DFT results

Formula & Space group & Method & Result \\
\hline
SnVSe2 & R-3m, No. 166 & r²SCAN & E_form -0.62 eV per atom \\
Ta2Se & C2/m, No. 12 & r²SCAN & bare conduction-electron plasma energy Ep 2.75 eV; minimum principal-axis bare plasma energy ħω_p,min 2.36 eV; ħω of the lowest plasmon 22.58 eV; solar absorptivity of the opaque material 44 %; visible light transmission (VLT) through a 10 nm film 24 %; spectral width of the hyperbolic regime 0.00 eV \\
Li3Au4Al & I4/mmm & r²SCAN & ε2^inter(0.5 eV) 39; ε2^inter(0.75 eV) 33; ε2^inter(1 eV) 29; ε2^inter(1.25 eV) 24; ε2^inter(1.5 eV) 23; ε2^inter(2 eV) 15 \\
BaMg2P2 & I4/mmm & r²SCAN shifted to the HSE06 gap & ordinary refractive index at 589 nm 3.22; refractive index nc at 589 nm 3.37 \\
Mg2ICl3 & P-3m1, No. 164 & r²SCAN+rVV10 shifted to the HSE06 gap & long-wavelength refractive index 1.79; optical dielectric constant 3.22; index of refraction n for 589 nm light 1.82; birefringence Δn at long wavelengths 0.008; double refraction for 589 nm light 0.008; Abbe no. 38 \\
C4H16ClN8NpO6 & C2/c, No. 15 & r²SCAN+rVV10 & E_form -0.85 eV per atom \\
Na4B2O5 & C2/c & r²SCAN shifted to the HSE06 gap & long-wavelength refractive index 1.53; optical dielectric constant 2.33; index of refraction n for 589 nm light 1.54; birefringence Δn at long wavelengths 0.037; double refraction for 589 nm light 0.038; Abbe no. 63 \\
Rb2Au2TeSe & Amm2 & r²SCAN+rVV10 & energy separation between the two highest valence bands 1.20 eV \\
Ra2Os7O18 & P-1, No. 2 & r²SCAN & ωp 1.10 eV; root-mean-square Fermi velocity 1.36 ×10⁵ m/s; ρ·λ 60.5 ×10⁻¹⁶ Ω m²; minimum plasma energy ħω_p 0.91 eV; maximum plasma frequency 1.33 eV; resistivity scaling figure of merit ρλ for the best axis 43.7 ×10⁻¹⁶ Ω m² \\
CrTiSe3 & P21/m, No. 11 & r²SCAN & per-atom electron population of the occupied Cr(3d) states 4.8; EF-referenced center of mass of the occupied Cr 3d partial DOS -2.81 eV; per-atom electron population of the occupied Ti(3d) states 2.7; EF-referenced center of mass of the occupied Ti 3d partial DOS -2.63 eV; per-atom electron population of the occupied Se(4p) states 4.6; EF-referenced center of mass of the occupied Se 4p partial DOS -3.63 eV \\
TiIr4Zn2Ga & P4/mmm & r²SCAN & C11 405 GPa; C12 143 GPa; C13 192 GPa; C33 357 GPa; C44 129 GPa; C66 97.4 GPa \\
La2SbS & P-3m1, No. 164 & r²SCAN+rVV10 & per-atom electron population of the occupied Sb(5p) states 3.7; EF-referenced center of mass of the occupied Sb 5p partial DOS -2.04 eV; per-atom electron population of the occupied S(3p) states 4.5; EF-referenced center of mass of the occupied S 3p partial DOS -4.49 eV \\